Calculations on Al4 Ga1 Sb5(312) surface (space group I-4) with r2SCAN+rVV10 yield a surface energy of 0.75 J/m2. With r2SCAN meta-GGA, we obtain for Ge1 Mn1 Nb1(10-10) surface (space group P-62m) a surface energy of 2.04 J/m2. Calculations on the (101) surface of Ba3InSe4Cl (space group I4/mcm) with r2SCAN meta-GGA yield a surface energy of 0.42 J/m2. Calculations on Cu2 S2 Se2 Si1 Zn1(11-1) surface (space group C2) with r2SCAN meta-GGA yield a surface energy of 0.45 J/m2. Calculations on orthorhombic calcium bismuth tantalate(511) surface with r2SCAN meta-GGA yield a surface energy of 1.08 J/m2. Calculations on Rh1 Sb1 Te1(100) surface (space group P2_13) with r2SCAN meta-GGA yield a surface energy of 0.85 J/m2. Calculations on Ba4 Ga5 Zn3(11-21) surface (space group P-6m2) with r2SCAN meta-GGA yield a surface energy of 0.70 J/m2. With r2SCAN meta-GGA, we obtain for Cu1 La1 Ni1 Sn2(102) surface (space group P4/nmm) (spin-unpolarized) (remark: perhaps lowered by a distortion) a surface energy of 1.09 J/m2. With r2SCAN meta-GGA, we obtain for In2 O7 Sr4(100) surface (space group P2_1/c) a surface energy of 0.59 J/m2. Calculations on As1 In2 P1(100) surface (space group P-4m2) with r2SCAN+rVV10 yield a surface energy of 0.76 J/m2. With r2SCAN+rVV10, we obtain for the (110) surface of AgZn2InTe4 (space group I-42m) a surface energy of 0.41 J/m2. Calculations on Ca1 Co1 Si2(100) surface (space group Cmcm) (spin-unpolarized) with r2SCAN meta-GGA yield a surface energy of 1.32 J/m2. Calculations on the (10-2) surface of LuTa3O9 (space group P21/m) with r2SCAN meta-GGA yield a surface energy of 0.93 J/m2. With r2SCAN+rVV10, we obtain for defect chalcopyrite cadmium indium telluride(110) surface a surface energy of 0.50 J/m2. Calculations on Ag2 F6 Ni1(10-2) surface (space group P2_1/c) with r2SCAN meta-GGA yield a surface energy of 0.44 J/m2. With r2SCAN+rVV10, we obtain for monoclinic diarsenic tritelluride(401) surface a surface energy of 0.23 J/m2.